First-principles data

| formula | symmetry | case | method | result |
|---|---|---|---|---|
| Cd5S2Se3 | I4/mmm | -1.2% uniaxial strain along [001] | PET-OMat-S (machine-learned potential) | energy relative to the unstrained cell 0.974 meV/atom; uniaxial stress, positive in tension -1.142 GPa |
| tetragonal tantalum phosphide | #109 | -3% biaxial strain in the (100) plane | vdW-DF-cx | energy relative to the unstrained cell 30.52 meV/atom; mean in-plane stress, positive in tension -10.70 GPa |